Calculated properties

Formula  Symmetry  Case  Functional  Remark  Cleavage energy Ecl [J m⁻²]
ordered GaSe0.5S0.5  P3m1, #156  2D slab, 3 monolayers  PET-MAD-S 1.6+D3(BJ) (machine-learned potential)  -  0.3
1T-tin(IV) selenide  -  2D slab, number of layers: 1  PET-OMAD-S+D3(BJ) (machine-learned potential)  -  0.6
SnPtS4  C2/m, #12  2D slab, 2 monolayers  PBE+D3(BJ)  -  0.4
rhombohedral molybdenum(IV) sulfide  -  2D slab, number of layers: 1  LDA  -  0.2
SiSSe  P3m1, #156  2D slab, 4 monolayers  PBE+D3(BJ)  -  0.4
gallium(II) telluride (GaTe)  R3m, #160  2D slab, number of layers: 1  PBE+D3(BJ)  -  0.3
WSSe  P-3m1, #164  2D slab, number of layers: 1  MACE-MPA-0+D3(BJ) (machine-learned potential)  -  0.5
WMoO6  Pmn21  sheet, 1 layer  vdW-DF2  -  0.4
ordered MoS0.5Se1.5  Cm, #8  2D slab, 3 monolayers  PET-MAD-S 1.6+D3(BJ) (machine-learned potential)  -  0.5
Sb2Se2Te  R3m  sheet, 1 layer  optB88-vdW  doubtful: it includes the strain energy of another functional's geometry  0.4
HfZrS2Se2  C2/m, #12  2D slab, 2 monolayers  MACE-MPA-0+D3(BJ) (machine-learned potential)  -  0.5
gallium monosulfide (GaS)  R-3m, #166  2D slab, number of layers: 1  PET-OMat-S+D3(BJ) (machine-learned potential)  -  0.3